wurtzite GaN with Mg on 16.7% of the cation sites and Ta on 8.33% of the cation sites, stress-free, one quasi-random Ga36Mg8Ta4N48 cell, single domain | r2SCAN+rVV10 | clamped-ion piezoelectric constant e33: -0.81 C/m2 | ionic contribution to the piezoelectric coefficient e33: 1.87 C/m2 | clamped-ion elastic modulus C33: 420 GPa
gaseous Mo(C6H6)(CO), name: (benzene)(carbonyl)molybdenum | B2GP-PLYP-D3(BJ)//ωB97X-D3(BJ) (remark: not checked against measurements) | vertical ionization energy: 6.71 eV | first adiabatic ionization energy: 6.62 eV | EA_ad: 0.82 eV | anion vertical electron detachment energy (VEDE): 1.00 eV
gallium antimonide, N interstitial | r2SCAN+rVV10 | nearest-neighbor N-Ga distance (charge state 0): 1.88 Å | nearest-neighbor N-Ga distance (charge state -1): 1.87 Å
amorphous Ta₂O₅ surface bearing 4.7 OH groups per nm², reaction BuSH → SBu* + H* (by S-H scission; BuSH = butanethiol), cell footprint 1.27 nm² | r2SCAN+rVV10 (remark: this method missed its lab check on barriers; one patch of a glass that a learned potential made; the slab has a lower form) | activation barrier from the adsorbed state: 0.78 eV | TS energy relative to separated reactants: -0.48 eV
ordered In₀.₇₅Al₀.₂₅As in No. 215, Mg interstitial, chemically ordered alloy | HSE06 (remark: a further charge may be stable; a lower state may be missing; this method missed its lab check) | highest stable charge q: 2 e | minimum stable charge state: 0.00 e
wurtzite AlN with Ca on 16.7% of the cation sites and Hf on 16.7% of the cation sites, (0001) film at -3% biaxial strain, one quasi-random Al32Ca8Hf8N48 cell, single domain | LDA (remark: not checked against measurements) | elastic stiffness constant C11: 284 GPa | elastic stiffness constant C12: 147 GPa | elastic stiffness constant C13: 131 GPa | elastic stiffness constant C33: 283 GPa | elastic stiffness constant C44: 59 GPa
Al(Me-amd)(CH3)2 adsorbed on Cu(111), Me-amd: N,N'-dimethylacetamidinate | detailed balance with unit sticking on r2SCAN+rVV10//rev-vdW-DF2 (remark: the same calculation in rev-vdW-DF2 missed its lab check on binding energies) | log10(kd/s⁻¹) for desorption at 200 °C: 6.3 | log10(kd/s⁻¹) for desorption at 300 °C: 8.7 | log10(kd/s⁻¹) for desorption at 400 °C: 10.4
clean (001)-oriented C54 TiSi₂ surface, C atom (bonded to O and 2 C, and to Si of the surface) of intact adsorbed acetone, adsorption density 0.64 nm⁻² | RPBE ΔSCF on r2SCAN+rVV10 geometries (remark: its lab check passed, but had no case like this; the thin slab distorts; the surface is metastable, as it has a lower form) | carbon 1s electron binding energy below the Fermi level after calibration against a single experimental peak: 285.69 eV